formula & case & functional & remark & result \\
\hline
interstitial O near the interface of amorphous HfO2 on amorphous InGaZn4O7 & 1.0 Å into the amorphous InGaZn4O7 from interface 2, bonded to 2 O at charge +2, bonded to 2 Hf + 1 Zn at charge -2 & HISS & one site in one model; a metastable level in HSE06; the glass itself may hold the carrier; the defect moves or rebonds away from this site; not converged with the cell's size; its depth differs with its charge; the same calculation in HSE06 missed its lab check & transition level above valence band of amorphous InGaZn4O7 (0/-1) 3.20 eV \\
interstitial carbon near the interface between amorphous Al₂O₃ and the underlying amorphous InGaZn₄O₇ & 5.7 Å into the amorphous InGaZn4O7 from interface 2, bonded to 3 O at charge +4, bonded to 1 In + 2 O at charge +2 & DFT-HSE06 & one site in one model; one charge is only metastable; the glass itself may hold the carrier; includes a wider rearrangement of the stack; not converged with the cell's size; an unsure charge correction; its depth differs with its charge; this method missed its lab check & transition level above valence band of amorphous InGaZn4O7 (+4/+2) 2.65 eV; transition level below conduction band of amorphous InGaZn4O7 (+4/+2) -0.17 eV; transition level above valence band of amorphous Al2O3 (+4/+2) 2.91 eV; transition level below conduction band of amorphous Al2O3 (+4/+2) 2.53 eV \\